{"formula": "amorphous SiO₂ with 4.1 OH/nm²", "case": "reaction O-[C3H9Si]* + Ru(EtCp)2 → O-Ru(EtCp)* + [C3H9Si]EtCp (Ru(EtCp)2 = bis(ethylcyclopentadienyl)ruthenium) at a full inhibitor layer of (dimethylamino)trimethylsilane (bound by SiMe3(NMe2) + H* → SiC3H9* + C2H7N; 2.8 per nm²), 1.45 nm² cell, gas at 10 Pa", "xc": "transition-state theory on optB88-vdW//r2SCAN+rVV10", "remark": "not checked against measurements; from a constrained structure, not a true saddle; one patch of a glass that a learned potential made; the slab has a lower form; with estimated vibrations", "log10 of the rate constant from the adsorbed state in s⁻¹ at 250 °C": -34.9}